Calculated properties

When NbV2C in Cmmm is calculated with r2SCAN, the spin polarization of the current (negative for minority spin) is 0.00 %, the min. plasma freq. over all directions is 3.79 eV, the maximum plasma frequency over all directions is 4.19 eV, the ρλ is 12.3 10⁻¹⁶ Ω m², the resistivity times electron mean free path along the axis where the product is smallest is 10.9 10⁻¹⁶ Ω m² and the resistivity–mean free path product along the least favorable axis is 13.3 10⁻¹⁶ Ω m².

We ran r2SCAN on LaAgSi2 in Cmcm and found that its spin polarization of the current (negative for minority spin) is 0.00 %, its min. plasma freq. over all directions is 3.32 eV, its maximum plasma frequency over all directions is 4.03 eV, its ρλ is 24.8 10⁻¹⁶ Ω m², its resistivity times electron mean free path along the axis where the product is smallest is 21.5 10⁻¹⁶ Ω m² and its resistivity–mean free path product along the least favorable axis is 27.4 10⁻¹⁶ Ω m².

We ran r2SCAN on LiMgAg3 in P21/m and found that its spin polarization of the current (negative for minority spin) is 0.00 %, its min. plasma freq. over all directions is 6.48 eV, its maximum plasma frequency over all directions is 7.55 eV, its ρλ is 11.2 10⁻¹⁶ Ω m², its resistivity times electron mean free path along the axis where the product is smallest is 9.9 10⁻¹⁶ Ω m² and its resistivity–mean free path product along the least favorable axis is 13.0 10⁻¹⁶ Ω m².

We ran r2SCAN+rVV10 on Ni4GaGe3 in Pmc21 and found that its spin polarization of the current (negative for minority spin) is 0.00 %, its rms Fermi velocity is 4.97 10⁵ m/s, its min. plasma freq. over all directions is 2.88 eV, its ρλ is 13.4 10⁻¹⁶ Ω m², its resistivity times electron mean free path along the axis where the product is smallest is 8.7 10⁻¹⁶ Ω m² and its resistivity–mean free path product along the least favorable axis is 29.8 10⁻¹⁶ Ω m².

We ran r2SCAN on Y2AsS in R-3m and found that its spin polarization of the current (negative for minority spin) is 0.00 %, its min. plasma freq. over all directions is 4.82 eV, its maximum plasma frequency over all directions is 5.30 eV, its ρλ is 17.3 10⁻¹⁶ Ω m², its resistivity times electron mean free path along the axis where the product is smallest is 15.7 10⁻¹⁶ Ω m² and its resistivity–mean free path product along the least favorable axis is 18.3 10⁻¹⁶ Ω m².

We ran r2SCAN on CaPd2As in Pnma and found that its spin polarization of the current (negative for minority spin) is 0.00 %, its min. plasma freq. over all directions is 1.80 eV, its maximum plasma frequency over all directions is 3.26 eV, its ρλ is 28.2 10⁻¹⁶ Ω m², its resistivity times electron mean free path along the axis where the product is smallest is 18.7 10⁻¹⁶ Ω m² and its resistivity–mean free path product along the least favorable axis is 48.9 10⁻¹⁶ Ω m².

We ran r2SCAN on MgNiAl3 in P4/mmm and found that its spin polarization of the current (negative for minority spin) is 0.00 %, its min. plasma freq. over all directions is 3.99 eV, its maximum plasma frequency over all directions is 7.90 eV, its ρλ is 9.9 10⁻¹⁶ Ω m², its resistivity times electron mean free path along the axis where the product is smallest is 7.6 10⁻¹⁶ Ω m² and its resistivity–mean free path product along the least favorable axis is 24.3 10⁻¹⁶ Ω m².

When Chevrel-phase NdMo6Se8 is calculated with PBEsol, the spin polarization of the current (negative for minority spin) is 0.00 % and the plasma frequency anisotropy ωp,max/ωp,mid is 1.57.

When In2Sn5Bi2 in C2/m is calculated with r2SCAN+rVV10, the spin polarization of the current (negative for minority spin) is 0.00 %, the rms Fermi velocity is 10.13 10⁵ m/s, the min. plasma freq. over all directions is 5.28 eV, the ρλ is 12.7 10⁻¹⁶ Ω m², the resistivity times electron mean free path along the axis where the product is smallest is 10.1 10⁻¹⁶ Ω m² and the resistivity–mean free path product along the least favorable axis is 17.7 10⁻¹⁶ Ω m².

We ran r2SCAN on Re2AlSi3 in P4mm and found that its spin polarization of the current (negative for minority spin) is 0.00 %, its min. plasma freq. over all directions is 3.66 eV, its maximum plasma frequency over all directions is 5.85 eV, its ρλ is 15.4 10⁻¹⁶ Ω m², its resistivity times electron mean free path along the axis where the product is smallest is 10.1 10⁻¹⁶ Ω m² and its resistivity–mean free path product along the least favorable axis is 21.0 10⁻¹⁶ Ω m².

We ran r2SCAN on GaAl2C in P63/mmc and found that its spin polarization of the current (negative for minority spin) is 0.00 %, its min. plasma freq. over all directions is 3.29 eV, its maximum plasma frequency over all directions is 6.50 eV, its ρλ is 17.4 10⁻¹⁶ Ω m², its resistivity times electron mean free path along the axis where the product is smallest is 13.9 10⁻¹⁶ Ω m² and its resistivity–mean free path product along the least favorable axis is 34.9 10⁻¹⁶ Ω m².

When Mg2B in P-3m1 is calculated with r2SCAN, the spin polarization of the current (negative for minority spin) is 0.00 %, the min. plasma freq. over all directions is 5.27 eV, the maximum plasma frequency over all directions is 6.26 eV, the ρλ is 13.1 10⁻¹⁶ Ω m², the resistivity times electron mean free path along the axis where the product is smallest is 12.1 10⁻¹⁶ Ω m² and the resistivity–mean free path product along the least favorable axis is 15.8 10⁻¹⁶ Ω m².

We ran r2SCAN on Tc2Si in I4/mmm and found that its spin polarization of the current (negative for minority spin) is 0.00 %, its min. plasma freq. over all directions is 5.19 eV, its maximum plasma frequency over all directions is 6.62 eV, its ρλ is 8.8 10⁻¹⁶ Ω m², its resistivity times electron mean free path along the axis where the product is smallest is 7.9 10⁻¹⁶ Ω m² and its resistivity–mean free path product along the least favorable axis is 11.2 10⁻¹⁶ Ω m².

We ran r2SCAN on Ti5BSb3 in P63/mcm and found that its spin polarization of the current (negative for minority spin) is 0.00 %, its min. plasma freq. over all directions is 2.09 eV, its maximum plasma frequency over all directions is 2.32 eV, its ρλ is 31.9 10⁻¹⁶ Ω m², its resistivity times electron mean free path along the axis where the product is smallest is 27.7 10⁻¹⁶ Ω m² and its resistivity–mean free path product along the least favorable axis is 34.5 10⁻¹⁶ Ω m².

We ran r2SCAN on TlTi3Te6 in P-3m1 and found that its spin polarization of the current (negative for minority spin) is 0.00 %, its min. plasma freq. over all directions is 0.52 eV, its maximum plasma frequency over all directions is 2.99 eV, its ρλ is 31.6 10⁻¹⁶ Ω m², its resistivity times electron mean free path along the axis where the product is smallest is 21.5 10⁻¹⁶ Ω m² and its resistivity–mean free path product along the least favorable axis is 555.2 10⁻¹⁶ Ω m².

When Ni4Cu3Si in I4/mmm is calculated with r2SCAN, the spin polarization of the current (negative for minority spin) is 0.00 %, the min. plasma freq. over all directions is 4.79 eV, the maximum plasma frequency over all directions is 6.43 eV, the ρλ is 9.7 10⁻¹⁶ Ω m², the resistivity times electron mean free path along the axis where the product is smallest is 6.9 10⁻¹⁶ Ω m² and the resistivity–mean free path product along the least favorable axis is 12.1 10⁻¹⁶ Ω m².

We ran r2SCAN+rVV10 on Ba3Ag2 in R-3 and found that its spin polarization of the current (negative for minority spin) is 5 %, its rms Fermi velocity is 2.14 10⁵ m/s, its min. plasma freq. over all directions is 1.73 eV, its ρλ is 38.0 10⁻¹⁶ Ω m², its resistivity times electron mean free path along the axis where the product is smallest is 36.4 10⁻¹⁶ Ω m² and its resistivity–mean free path product along the least favorable axis is 38.8 10⁻¹⁶ Ω m².

When ScTi2N2 in Immm is calculated with r2SCAN, the spin polarization of the current (negative for minority spin) is 0.00 %, the min. plasma freq. over all directions is 3.77 eV, the maximum plasma frequency over all directions is 4.27 eV, the ρλ is 12.6 10⁻¹⁶ Ω m², the resistivity times electron mean free path along the axis where the product is smallest is 11.0 10⁻¹⁶ Ω m² and the resistivity–mean free path product along the least favorable axis is 13.8 10⁻¹⁶ Ω m².

When SrIrAs in P213 is calculated with r2SCAN+rVV10, the spin polarization of the current (negative for minority spin) is 0.00 %, the rms Fermi velocity is 5.32 10⁵ m/s, the min. plasma freq. over all directions is 2.59 eV, the ρλ is 39.3 10⁻¹⁶ Ω m², the resistivity times electron mean free path along the axis where the product is smallest is 39.3 10⁻¹⁶ Ω m² and the resistivity–mean free path product along the least favorable axis is 39.3 10⁻¹⁶ Ω m².

When Cs2Sb3Te6 in C2/m is calculated with r2SCAN+rVV10, the spin polarization of the current (negative for minority spin) is 0.00 %, the rms Fermi velocity is 3.49 10⁵ m/s, the min. plasma freq. over all directions is 0.43 eV, the ρλ is 52.0 10⁻¹⁶ Ω m², the resistivity times electron mean free path along the axis where the product is smallest is 35.1 10⁻¹⁶ Ω m² and the resistivity–mean free path product along the least favorable axis is 909.1 10⁻¹⁶ Ω m².

When V4AlC3 MAX phase in P63/mmc is calculated with r2SCAN, the spin polarization of the current (negative for minority spin) is 0.00 %, the min. plasma freq. over all directions is 1.56 eV, the maximum plasma frequency over all directions is 2.88 eV, the ρλ is 21.8 10⁻¹⁶ Ω m², the resistivity times electron mean free path along the axis where the product is smallest is 17.3 10⁻¹⁶ Ω m² and the resistivity–mean free path product along the least favorable axis is 45.1 10⁻¹⁶ Ω m².

We ran r2SCAN+rVV10 on Hg4In5Te in C2/m and found that its spin polarization of the current (negative for minority spin) is 0.00 %, its rms Fermi velocity is 9.90 10⁵ m/s, its min. plasma freq. over all directions is 5.37 eV, its ρλ is 13.5 10⁻¹⁶ Ω m², its resistivity times electron mean free path along the axis where the product is smallest is 12.2 10⁻¹⁶ Ω m² and its resistivity–mean free path product along the least favorable axis is 16.9 10⁻¹⁶ Ω m².

We ran r2SCAN on CsBa2Bi2O7 in I4/mmm and found that its spin polarization of the current (negative for minority spin) is 0.00 %, its min. plasma freq. over all directions is 0.41 eV, its maximum plasma frequency over all directions is 2.65 eV, its ρλ is 64.4 10⁻¹⁶ Ω m², its resistivity times electron mean free path along the axis where the product is smallest is 44.8 10⁻¹⁶ Ω m² and its resistivity–mean free path product along the least favorable axis is 532.3 10⁻¹⁶ Ω m².

When Sr2Ge3 in Cmcm is calculated with r2SCAN, the spin polarization of the current (negative for minority spin) is 0.00 %, the min. plasma freq. over all directions is 1.95 eV, the maximum plasma frequency over all directions is 4.44 eV, the ρλ is 25.3 10⁻¹⁶ Ω m², the resistivity times electron mean free path along the axis where the product is smallest is 14.6 10⁻¹⁶ Ω m² and the resistivity–mean free path product along the least favorable axis is 56.3 10⁻¹⁶ Ω m².

We ran r2SCAN on Ti2Ag in I4/mmm and found that its spin polarization of the current (negative for minority spin) is 0.00 %, its min. plasma freq. over all directions is 3.69 eV, its maximum plasma frequency over all directions is 4.49 eV, its ρλ is 14.7 10⁻¹⁶ Ω m², its resistivity times electron mean free path along the axis where the product is smallest is 10.8 10⁻¹⁶ Ω m² and its resistivity–mean free path product along the least favorable axis is 17.9 10⁻¹⁶ Ω m².

We ran r2SCAN on Ti3CN2 in Immm and found that its spin polarization of the current (negative for minority spin) is 0.00 %, its min. plasma freq. over all directions is 5.44 eV, its maximum plasma frequency over all directions is 6.94 eV, its ρλ is 8.3 10⁻¹⁶ Ω m², its resistivity times electron mean free path along the axis where the product is smallest is 7.2 10⁻¹⁶ Ω m² and its resistivity–mean free path product along the least favorable axis is 10.2 10⁻¹⁶ Ω m².

We ran r2SCAN on Y2CoIn8 in P4/mmm and found that its spin polarization of the current (negative for minority spin) is 0.00 %, its min. plasma freq. over all directions is 2.82 eV, its maximum plasma frequency over all directions is 4.46 eV, its ρλ is 20.2 10⁻¹⁶ Ω m², its resistivity times electron mean free path along the axis where the product is smallest is 16.7 10⁻¹⁶ Ω m² and its resistivity–mean free path product along the least favorable axis is 35.2 10⁻¹⁶ Ω m².

When Li2BaSi in Pmmn is calculated with r2SCAN, the spin polarization of the current (negative for minority spin) is 0.00 %, the min. plasma freq. over all directions is 0.63 eV, the maximum plasma frequency over all directions is 0.97 eV, the ρλ is 216.0 10⁻¹⁶ Ω m², the resistivity times electron mean free path along the axis where the product is smallest is 148.9 10⁻¹⁶ Ω m² and the resistivity–mean free path product along the least favorable axis is 298.2 10⁻¹⁶ Ω m².

We ran r2SCAN on cubic SrNbO3 and found that its spin polarization of the current (negative for minority spin) is 0.00 %, its min. plasma freq. over all directions is 4.83 eV, its maximum plasma frequency over all directions is 4.83 eV, its ρλ is 14.7 10⁻¹⁶ Ω m², its resistivity times electron mean free path along the axis where the product is smallest is 14.7 10⁻¹⁶ Ω m² and its resistivity–mean free path product along the least favorable axis is 14.7 10⁻¹⁶ Ω m².

We ran r2SCAN on Nd2MgNi2 in P4/mbm and found that its spin polarization of the current (negative for minority spin) is 0.00 %, its min. plasma freq. over all directions is 3.04 eV, its maximum plasma frequency over all directions is 3.56 eV, its ρλ is 18.3 10⁻¹⁶ Ω m², its resistivity times electron mean free path along the axis where the product is smallest is 14.3 10⁻¹⁶ Ω m² and its resistivity–mean free path product along the least favorable axis is 21.2 10⁻¹⁶ Ω m².

We ran r2SCAN on Ir2TiAl in I4/mmm and found that its spin polarization of the current (negative for minority spin) is 0.00 %, its min. plasma freq. over all directions is 1.30 eV, its maximum plasma frequency over all directions is 8.22 eV, its ρλ is 15.9 10⁻¹⁶ Ω m², its resistivity times electron mean free path along the axis where the product is smallest is 5.6 10⁻¹⁶ Ω m² and its resistivity–mean free path product along the least favorable axis is 219.7 10⁻¹⁶ Ω m².